{"compound": "4H-carborundum", "system": "gallium-vacancy pair (GaSi–VC), most stable configuration of each charge state", "method": "HSE", "remark": "not checked against measurements", "CTL (0/-1) referenced to the valence band edge, cell volume changed hydrostatically by -1.5% [eV]": 2.489, "CTL (0/-1) referenced to the valence band edge, cell volume changed hydrostatically by +1.5% [eV]": 2.509, "(0/-1) charge transition level above the VBM at -2% biaxial strain in the (001) plane [eV]": 2.476, "(0/-1) charge transition level above the VBM at +2% biaxial strain in the (001) plane [eV]": 2.231, "ε(0/-1) − E_VBM for the lowest-energy orientation under [100] uniaxial stress at -1% strain [eV]": 2.402, "ε(0/-1) − E_VBM for the lowest-energy orientation under [100] uniaxial stress at +1% strain [eV]": 2.375}
{"compound": "alpha-Al2O3", "space_group": "R-3c", "system": "Ge on Al's site next to interstitial O, in its lowest form at each charge", "method": "HSE", "remark": "not checked against measurements", "CTL (-1/-3) referenced to the valence band edge, cell volume changed hydrostatically by -1.5% [eV]": 6.234, "CTL (-1/-3) referenced to the valence band edge, cell volume changed hydrostatically by +1.5% [eV]": 5.885, "(-1/-3) charge transition level above the VBM at -2% biaxial strain in the (001) plane [eV]": 6.390, "(-1/-3) charge transition level above the VBM at +2% biaxial strain in the (001) plane [eV]": 5.535, "ε(-1/-3) − E_VBM for the lowest-energy orientation under [100] uniaxial stress at -1% strain [eV]": 6.108, "ε(-1/-3) − E_VBM for the lowest-energy orientation under [100] uniaxial stress at +1% strain [eV]": 5.953}
{"compound": "monoclinic gallium sesquioxide", "system": "beryllium-titanium pair (BeGa–TiGa), most stable configuration of each charge state", "method": "HSE", "remark": "the supercell may bias an open shell's anisotropy; its two charges lie on unlike sites or axes; not checked against measurements", "CTL (0/-1) referenced to the valence band edge, cell volume changed hydrostatically by -1.5% [eV]": 4.094, "CTL (0/-1) referenced to the valence band edge, cell volume changed hydrostatically by +1.5% [eV]": 4.002, "(0/-1) charge transition level above the VBM at -2% biaxial strain in the (001) plane [eV]": 4.207, "(0/-1) charge transition level above the VBM at +2% biaxial strain in the (001) plane [eV]": 3.784, "defect level E(0/-1) − Ev, uniaxially stressed along [100] to -1% strain [eV]": 4.060, "defect level E(0/-1) − Ev, uniaxially stressed along [100] to +1% strain [eV]": 4.031}
{"compound": "α-germanium", "system": "substitutional gold atom (AuGe), most stable configuration of each charge state", "method": "HSE", "remark": "the spin is unsure", "CTL (0/-1) referenced to the valence band edge, cell volume changed hydrostatically by -1.5% [eV]": 0.245, "CTL (0/-1) referenced to the valence band edge, cell volume changed hydrostatically by +1.5% [eV]": 0.257, "ε(0/-1) − E_VBM for the lowest-energy orientation under [110] uniaxial stress at -1% strain [eV]": 0.132, "ε(0/-1) − E_VBM for the lowest-energy orientation under [110] uniaxial stress at +1% strain [eV]": 0.147}
{"compound": "diamond cubic elemental silicon", "space_group": "Fd-3m", "system": "carbon-zinc pair (CSi–ZnSi), most stable configuration of each charge state", "method": "HSE", "CTL (-1/-2) referenced to the valence band edge, cell volume changed hydrostatically by -1.5% [eV]": 0.661, "CTL (-1/-2) referenced to the valence band edge, cell volume changed hydrostatically by +1.5% [eV]": 0.675, "charge transition level ε(-1/-2) relative to the VBM at -2% biaxial strain in the (001) plane, most favorable defect orientation [eV]": 0.669, "charge transition level ε(-1/-2) relative to the VBM at +2% biaxial strain in the (001) plane, most favorable defect orientation [eV]": 0.591, "ε(-1/-2) − E_VBM for the lowest-energy orientation under [110] uniaxial stress at -1% strain [eV]": 0.656, "ε(-1/-2) − E_VBM for the lowest-energy orientation under [110] uniaxial stress at +1% strain [eV]": 0.649}
{"compound": "rhombohedral lanthanum aluminium oxide", "system": "nitrogen-vacancy pair (NO–VO), most stable configuration of each charge state", "method": "HSE", "remark": "rough, as the host's stress is far from linear; the supercell may bias an open shell's anisotropy; not checked against measurements", "CTL (0/-1) referenced to the valence band edge, cell volume changed hydrostatically by -1.5% [eV]": 4.105, "CTL (0/-1) referenced to the valence band edge, cell volume changed hydrostatically by +1.5% [eV]": 4.100, "(0/-1) charge transition level above the VBM at +2% biaxial strain in the (001) plane [eV]": 4.028, "ε(0/-1) − E_VBM for the lowest-energy orientation under [100] uniaxial stress at -1% strain [eV]": 4.020, "ε(0/-1) − E_VBM for the lowest-energy orientation under [100] uniaxial stress at +1% strain [eV]": 4.058}
{"compound": "wurtzite AlN", "space_group": "P63mc", "system": "Sc on Al's site next to Si on Al's site, in its lowest form at each charge", "method": "HSE", "remark": "not checked against measurements", "CTL (0/-1) referenced to the valence band edge, cell volume changed hydrostatically by -1.5% [eV]": 5.331, "CTL (0/-1) referenced to the valence band edge, cell volume changed hydrostatically by +1.5% [eV]": 5.213, "(0/-1) charge transition level above the VBM at -2% biaxial strain in the (001) plane [eV]": 5.458, "(0/-1) charge transition level above the VBM at +2% biaxial strain in the (001) plane [eV]": 4.969, "ε(0/-1) − E_VBM for the lowest-energy orientation under [100] uniaxial stress at -1% strain [eV]": 5.310, "ε(0/-1) − E_VBM for the lowest-energy orientation under [100] uniaxial stress at +1% strain [eV]": 5.211}
{"compound": "cassiterite (tin(IV) oxide)", "system": "antimony-zinc pair (SbSn–ZnSn), most stable configuration of each charge state", "method": "HSE", "remark": "the supercell may bias an open shell's anisotropy; not checked against measurements", "CTL (+1/0) referenced to the valence band edge, cell volume changed hydrostatically by -1.5% [eV]": 0.475, "CTL (+1/0) referenced to the valence band edge, cell volume changed hydrostatically by +1.5% [eV]": 0.498, "(+1/0) charge transition level above the VBM at -2% biaxial strain in the (001) plane [eV]": 0.511, "(+1/0) charge transition level above the VBM at +2% biaxial strain in the (001) plane [eV]": 0.473, "ε(+1/0) − E_VBM for the lowest-energy orientation under [100] uniaxial stress at -1% strain [eV]": 0.495, "ε(+1/0) − E_VBM for the lowest-energy orientation under [100] uniaxial stress at +1% strain [eV]": 0.492}
{"compound": "tetragonal zirconium(IV) silicate (ZrSiO4)", "space_group": "I4_1/amd", "system": "fluorine-vacancy pair (FO–VSi), most stable configuration of each charge state", "method": "HSE", "remark": "the supercell may bias an open shell's anisotropy; not checked against measurements", "CTL (0/-3) referenced to the valence band edge, cell volume changed hydrostatically by -1.5% [eV]": 2.732, "CTL (0/-3) referenced to the valence band edge, cell volume changed hydrostatically by +1.5% [eV]": 2.638, "(0/-3) charge transition level above the VBM at -2% biaxial strain in the (001) plane [eV]": 2.724, "(0/-3) charge transition level above the VBM at +2% biaxial strain in the (001) plane [eV]": 2.651, "ε(0/-3) − E_VBM for the lowest-energy orientation under [100] uniaxial stress at -1% strain [eV]": 2.703, "ε(0/-3) − E_VBM for the lowest-energy orientation under [100] uniaxial stress at +1% strain [eV]": 2.689}
{"compound": "ordered Hf0.5Zr0.5O2", "space_group": "Pc", "system": "carbon-lanthanum pair (CO–LaZr), ordered alloy, ground-state structure in each charge state", "method": "HSE", "remark": "the supercell may bias an open shell's anisotropy; its two charges lie on unlike sites or axes; not checked against measurements", "CTL (+1/0) referenced to the valence band edge, cell volume changed hydrostatically by -1.5% [eV]": 3.173, "CTL (+1/0) referenced to the valence band edge, cell volume changed hydrostatically by +1.5% [eV]": 3.223, "(+1/0) charge transition level above the VBM at -2% biaxial strain in the (001) plane [eV]": 2.869, "defect level E(+1/0) − Ev, uniaxially stressed along [100] to -1% strain [eV]": 3.033}
{"compound": "baddeleyite-type hafnium(IV) oxide", "system": "indium-indium pair (InHf–InHf), most stable configuration of each charge state", "method": "HSE", "remark": "the pair may not be bound; its two charges lie on unlike sites or axes; not checked against measurements", "CTL (0/-2) referenced to the valence band edge, cell volume changed hydrostatically by -1.5% [eV]": 1.325, "CTL (0/-2) referenced to the valence band edge, cell volume changed hydrostatically by +1.5% [eV]": 1.289, "(0/-2) charge transition level above the VBM at -2% biaxial strain in the (001) plane [eV]": 1.392, "(0/-2) charge transition level above the VBM at +2% biaxial strain in the (001) plane [eV]": 1.273, "defect level E(0/-2) − Ev, uniaxially stressed along [100] to -1% strain [eV]": 1.335, "defect level E(0/-2) − Ev, uniaxially stressed along [100] to +1% strain [eV]": 1.274}